First-principles data

Q: What does r2SCAN meta-GGA give for tetragonal MnFeAlSi (space group I4̄m2, No. 119)?
A: The largest spin moment within a sphere is 2.86 μB.

Task: estimate the r2SCAN+rVV10 result for monoclinic Ba₂In₂Sb₃ (space group C2/m, No. 12).
Answer: plasma frequency 1.44 eV, rms Fermi velocity 3.93 ×10⁵ m/s, resistivity times mean free path 101 ×10⁻¹⁶ Ω m², lowest plasma frequency 0.71 eV, highest plasma frequency 1.97 eV and resistivity times mean free path along best axis 61.3 ×10⁻¹⁶ Ω m²

Q: What does r2SCAN meta-GGA give for orthorhombic V₁₃Fe₃ (space group Amm2, No. 38)?
A: The nearest neighbours (V–Fe) is 2.50 Å and the nearest neighbours (V–V) is 2.52 Å.

Q: What does r2SCAN+U shifted to the HSE06 gap give for trigonal CaZnVF₆ (space group P3̄1c, No. 163)?
A: The onset of direct absorption at 1 per μm is 6.22 eV, the computed onset above band gap is 3.14 eV, the onset of direct absorption at 10 per μm is 8.83 eV, the direct absorption at 589 nm is 0.00 per μm and the efficiency of an ideal solar cell 0.5 μm thick by direct absorption is 0.2 %.

Task: estimate the r2SCAN+rVV10 result for CsNpSe2 (space group P63/mmc).
Answer: magnetisation 0.34 T

Task: estimate the r2SCAN+rVV10 result for monoclinic Na₃LuI₆ (space group C2, No. 5).
Answer: energy above hull 12 meV/atom, cohesive energy 3.16 eV/atom, density 4.53 g/cm³ and formation energy with spin-orbit coupling -1.469 eV/atom

Task: estimate the r2SCAN meta-GGA result for orthorhombic Nb₄RhC₂ (space group Cmcm, No. 63).
Answer: states at the Fermi level 0.50 per eV per atom

Q: What does r2SCAN+U+rVV10 give for tetragonal Rb₂MoBr₂F₄ (space group I4/mmm, No. 139)?
A: The electron mass (in the ab plane) is 34 m_e.

Q: What does r2SCAN meta-GGA give for trigonal Mg₆RhIr₂ (space group P3̄m1, No. 164)?
A: The permittivity at 633 nm (ε1) is -5.9 and the permittivity at 633 nm (ε2) is 18.

Task: estimate the r2SCAN meta-GGA result for orthorhombic Au₈Zn₃Al₂ (space group Cmmm, No. 65).
Answer: absorption of a small sphere in water (400 to 700 nm) 17 μm²/μm³ and absorption of a small sphere in water (700 to 1350 nm) 2.4 μm²/μm³

Task: estimate the r2SCAN+rVV10 result for trigonal Ca₃Te₂Se (space group P3̄m1, No. 164).
Answer: distance to the next valence band 0.00 eV

Q: What does r2SCAN meta-GGA give for CaRh2RuO6 (space group R3)?
A: The mean Bader basin volume (Ca) is 11.0 Å³, the mean Bader basin volume (Rh) is 12.3 Å³, the mean Bader basin volume (Ru) is 11.1 Å³ and the mean Bader basin volume (O) is 11.2 Å³.